Calculated properties

| Formula | Symmetry | System | Method | Remark | Result |
|---|---|---|---|---|---|
| CH3NC(CH3)NCH2 adsorbed on Al/Co-terminated CoAl(110) | - | - | r2SCAN+rVV10//rev-vdW-DF2 | the same calculation in rev-vdW-DF2 missed its lab check on binding energies; the slab's lower magnetic state isn't used | harmonic free energy of adsorption at 10 Pa (200 °C) -1.76 eV; harmonic free energy of adsorption at 10 Pa (300 °C) -1.42 eV; harmonic free energy of adsorption at 10 Pa (400 °C) -1.10 eV |
| aqueous conversion of [W(OH)4(H2O)2] (distorted octahedral, triplet) to [WO(OH)2(H2O)3] (octahedral, singlet) | - | H₂O(l) used to balance the equation | ωB97M-V/SMD//B3LYP-D4 with no outer waters | not checked against measurements | standard Gibbs energy change at 25 °C 39.2 kJ/mol |
| non-crystalline SiO$_{2}$ with 4.1 surface OH groups per square nanometer | - | reaction O-H* + Hf(MeCp)2Me(OMe) → O-Hf(MeCp)2Me* + MeOH (Hf(MeCp)2Me(OMe) = methoxo(methyl)bis(methylcyclopentadienyl)hafnium) at a full inhibitor layer of (dimethylamino)trimethylsilane (bound by SiMe3(NMe2) + H* → SiC3H9* + C2H7N; 2.8 per nm²), less one molecule per cell,, in-plane cell area 1.45 nm² | r2SCAN+rVV10 | not checked against measurements; one patch of a glass that a learned potential made; the slab has a lower form | reaction energy (from the separated reactants to the adsorbed products) -0.45 eV |
| aqueous reaction Si(NH$_{2}$)$_{2}$F-NHSiH$_{3}$ + HF$_{2}$⁻ (Si–N scission, SiN_x cluster model) | - | 1 further explicit water, etchant at 1 mol/L, associative path | ωB97M-V/SMD//B3LYP-D4 | this method missed its lab check; in ωB97M-V/SMD it lies below a neighboring minimum, so is no barrier from that side; with so few waters the separated reactants lie too high, so the etchant seems too reactive | Gibbs energy of the second transition state relative to the separated reactants (2 H transfers, 25 °C) 16.7 kJ/mol; Gibbs energy of the fourth transition state relative to the separated reactants (H transfer, 25 °C) 19.2 kJ/mol; Gibbs energy of the sixth transition state relative to the separated reactants (Si-N breaks, 25 °C) 22.6 kJ/mol |
| Si(111) with a full monolayer of H in on-top sites | - | band of the rock of CH3 bonded to C (mixed with the C-C stretch of CH3 bonded to C; the higher in wavenumber of 2 such; 3 modes per cell) at the reacting site after the step Si-H* + Hf(NEtMe)4 → Si-Hf(NEtMe)3* + HNEtMe, 1.2 nm² per periodic cell | GGA-PBEsol | not checked against measurements; the product may have lower forms; rough, from few k-points | infrared intensity (per cell, summed over both in-plane directions) 5.5 km/mol |
| gaseous c-C4H2F4 | - | name: 3,3,4,4-tetrafluorocyclobutene | ωB97M-V//ωB97X-D3(BJ) | - | C 2p share of the orbital emptied by vertical ionization 83 %; F 2p share of the orbital emptied by vertical ionization 12 %; share of the orbital emptied by vertical ionization that lies outside the free atoms' occupied shells 5 %; root-mean-square radius of the orbital emptied by vertical ionization 1.4 Å |
| aqueous [MnF4]²⁻ | - | tetrahedral, sextet | B3LYP-D4/C-PCM with no outer waters | - | bond length from Mn to F 2.011 Å |
| rock salt GaN with Er on 16.7% of the cation sites | - | stress-free, one quasi-random Ga40Er8N48 cell | DFT-LDA | not checked against measurements | lattice constant a 4.362 Å |
| gaseous Au(NH3)⁺ | - | singlet, cation of: amminegold | ωB97X-D3(BJ) | - | Au-N distance 2.084 Å |
| low-density amorphous InGaZnO$_{4}$ (4.75 g/cm³) | - | O atom (neighbours Ga at 1.90 Å (which has 4 O), Zn at 2.00 Å (4 O), In at 2.21 Å (5 O), In at 2.51 Å (5 O); 2.5 Å from the defect) at interstitial H (charge -1; as H on metal; nearest metals Ga at 1.6 Å, Ga at 2.0 Å, Ga at 2.8 Å, Zn at 3.3 Å and In at 3.4 Å) | HSE06 on r2SCAN geometries | such values missed their lab check; a learned potential made the glass; usually not the lowest form at this charge | quadrupole coupling C_Q of ¹⁷O 3.38 MHz; field-gradient asymmetry η 0.71 |
| Ir(CH$_{3}$C(O)CC(CH$_{3}$)O)(CO)$_{2}$* → Ir(CO)$_{2}$* + CH$_{3}$C(O)CC(CH$_{3}$)O* on Ir(211) | - | - | rev-vdW-DF2 | - | Ir-C distance in the transition state (breaking bond) 2.57 Å; magnitude of the transition state's imaginary frequency (rigid slab) 73 cm-1; net Bader charge on the adsorbate in the transition state -0.43 e; zero-point correction to the forward barrier 0.01 eV |
| amorphous Ga2O3 | - | O atom (bonded to 3 Ga at 1.80 to 1.88 Å), defect-free, quenched sample 1 | r²SCAN | such values missed their lab check; a learned potential made the glass | quadrupole coupling C_Q of ¹⁷O 5.38 MHz; field-gradient asymmetry η 0.19 |
| metathesis reaction MoO$_{2}$Cl$_{2}$ + AlH$_{3}$ → MoH(O)$_{2}$Cl + AlH$_{2}$Cl in the gas phase | - | - | transition-state theory with Eckart tunneling on PBE0-D3(BJ)//ωB97X-D3(BJ) | not checked against measurements; in ωB97M-V at 300 °C it's limited by collisions, so only an upper bound; overstated, as the saddle lies below the reactants | log10 of the rate constant in cm³ molecule⁻¹ s⁻¹ (100 °C, high-pressure limit) -9.4; log10 of the rate constant in cm³ molecule⁻¹ s⁻¹ (200 °C, high-pressure limit) -9.3; log10 of the rate constant in cm³ molecule⁻¹ s⁻¹ (300 °C, high-pressure limit) -9.4; log10 of the rate constant in cm³ molecule⁻¹ s⁻¹ (400 °C, high-pressure limit) -9.6 |
| two layers of pseudomorphic Rh on Ru(0001) | - | - | GGA-PBEsol | the added element's arrangement is assumed | work function 5.38 eV |
| Al$_{0.75}$Sc$_{0.25}$N in the wurtzite structure with 4.17% of its cations and 4.17% of its nitrogen atoms removed to form compensating vacancies | - | unstressed, disorder represented by a single Al$_{34}$Sc$_{12}$N$_{46}$ quasirandom cell | HSE06 on r2SCAN+rVV10 geometries | this method missed its lab check | calculated band gap (counting any defect levels) 2.74 eV |
| β-N$_{4}$Si$_{3}$ | P6$_{3}$/m | Fe interstitial, q = +1, S = 3/2, n$_{def}$ = 1×10²⁰ cm⁻³, without phonon–carrier scattering, orientational average | HSE06 (partly with r2SCAN force constants) + T-matrix and Boltzmann transport | the same calculation in r2SCAN missed its lab check on dopants that give free carriers; the defect's scattering is probably a little low; leaves out scattering by the defect's spin or reorientation; this method makes the pure crystal's conductivity far too high; a defect's relative effect may be much too large | reduction of the lattice thermal conductivity at 300 K 29 % |
| elementary step *CH$_{2}$C(O)CHCCH → *CH$_{2}$C(O)CHCC + *H over Sc/Si-terminated ScSi(010) (lattice parameters ordered c < a < b) | - | - | rev-vdW-DF2 | - | C-H distance in the transition state (breaking bond) 1.78 Å; magnitude of the transition state's imaginary frequency (rigid slab) 686 cm-1; net Bader charge on the adsorbate in the transition state -3.01 e; zero-point correction to the forward barrier -0.18 eV |
| dissociative ionization of gaseous AlH$_{3}$(CO) into AlH$_{2}$(CO) + H⁺ + 2 e⁻ by electron impact | - | - | CCSD(T)//ωB97X-D3(BJ) | not checked against measurements | thermochemical threshold energy at 0 K 16.90 eV |
| SiN(CH$_{3}$)$_{2}$* on W(110) | - | - | rev-vdW-DF2 | - | shortest bond from adsorbate Si to surface W 2.46 Å; C-N bond length within the adsorbate 1.46 Å; N-Si bond length within the adsorbate 1.71 Å |
| amorphous indium gallium oxide with an atomic In:Ga ratio of 1:1 | - | O atom (bonded to 3 In and 1 Ga at 2.06 to 2.22 Å), undefected host, quenched structure no. 4 | r2SCAN with semicore states | such values missed their lab check; a learned potential made the glass | quadrupole coupling C_Q of ¹⁷O 1.61 MHz |
| titanium–antimony neutral-atom pair in isolation | - | lowest potential curve found, separated-atom asymptote set to zero | scalar-relativistic MP2 | not checked against measurements | interaction energy (0.7 Å apart) 611.2 eV; interaction energy (0.8 Å apart) 379.7 eV; interaction energy (0.9 Å apart) 248.7 eV; interaction energy (1 Å apart) 167.1 eV; interaction energy (1.1 Å apart) 112.4 eV; interaction energy (1.2 Å apart) 74.90 eV |
| self-trapped holes (a peroxide at charge +2) in amorphous Ga-Zn oxide (Ga:Zn = 5:1) | - | on atoms within a few Å of an O site at the top of the valence band, originally bonded to Ga at 1.86 Å, Zn at 1.96 Å, Zn at 1.97 Å, Ga at 2.14 Å | HSE06 (relaxed in HSE06) | a learned potential made the glass; not checked against measurements, and a related check on crystals missed; one site in one model | effective correlation energy U -0.25 eV |
| the gas-phase dissociation CF3CHO → CF2CHO + F | - | parent molecule: trifluoroacetaldehyde | CCSD(T)//ωB97X-D3(BJ) | not checked against measurements | bond dissociation energy at 0 K 4.93 eV |
| the reaction AlH3Cl* → AlH2Cl* + H* on Al/Ni-terminated NiAl(110) | - | - | RPBE//rev-vdW-DF2 | this method puts whole depositions too far uphill | reaction energy (each species adsorbed separately) -0.11 eV |